Simulation summary

r²SCAN run on amorphous In-Ga-Zn oxide (In:Ga:Zn = 2:3:1), Ga atom (bonded to 5 O; 2.57 Å from the defect) at an O vacancy (charge +2; the missing O was bonded to 2 In and 2 Ga; nearest metals Ga at 2.4 Å, In at 2.5 Å, Ga at 2.6 Å, In at 2.9 Å and In at 3.6 Å) (remark: not checked against measurements; a learned potential made the glass; without the cell's charged background, about 0.2 eV higher per unit of positive charge; with the core hole its sign may differ) finished: Ga 1s XPS binding energy shift (initial-state approximation) referenced to the mean of all Ga sites in the defect-free film = 0.08 eV, defect-induced initial-state shift in the Ga 1s binding energy of the same atom = 0.22 eV
r²SCAN run on amorphous ternary oxide containing gallium and zinc in a mole ratio of 2 to 1, Ga atom (bonded to 4 O; 3.16 Å from the defect) at interstitial H (charge -1; as a hydroxyl; nearest metals Ga at 2.4 Å, Ga at 2.6 Å, Ga at 2.8 Å, Ga at 2.9 Å and Ga at 3.1 Å) (remark: not checked against measurements; a learned potential made the glass; metals trap two of the electrons; without the cell's charged background, about 0.2 eV higher per unit of positive charge; with the core hole its sign may differ) finished: Ga 1s XPS binding energy shift (initial-state approximation) referenced to the mean of all Ga sites in the defect-free film = -0.22 eV, defect-induced initial-state shift in the Ga 1s binding energy of the same atom = -0.15 eV
r²SCAN run on non-crystalline In–Ga–Zn oxide with [In]:[Ga]:[Zn] = 1:3:2, Ga atom (bonded to 4 O; 3.70 Å from the defect) at an O vacancy (charge 0; the missing O was bonded to 1 In and 2 Zn; nearest metals Zn at 1.8 Å, In at 1.8 Å, Zn at 1.8 Å, In at 3.4 Å and In at 3.4 Å) (remark: not checked against measurements; a learned potential made the glass; with the core hole its sign may differ) finished: Ga 1s XPS binding energy shift (initial-state approximation) referenced to the mean of all Ga sites in the defect-free film = 0.13 eV, defect-induced initial-state shift in the Ga 1s binding energy of the same atom = -0.01 eV
r²SCAN run on non-crystalline In–Ga–Zn oxide with [In]:[Ga]:[Zn] = 1:1:4, Ga atom (with a share of the trapped electrons; neighbours O at 1.86, 1.88 and 1.96 Å; nearest metal Zn at 2.46 Å; 1.83 Å from the defect) at an O vacancy holding one H (charge -1; as H on metal; the missing O was bonded to 1 Ga and 2 Zn; nearest metals Zn at 1.4 Å, Ga at 1.8 Å, Zn at 2.0 Å, Zn at 3.4 Å and In at 3.6 Å) (remark: not checked against measurements; a learned potential made the glass; it may ionize in a larger cell; metals trap two of the electrons, and in HSE06 such forms are almost never as stable as charge +1; without the cell's charged background, about 0.2 eV higher per unit of positive charge; with the core hole its sign may differ) finished: Ga 1s XPS binding energy shift (initial-state approximation) referenced to the mean of all Ga sites in the defect-free film = -0.68 eV, defect-induced initial-state shift in the Ga 1s binding energy of the same atom = -0.15 eV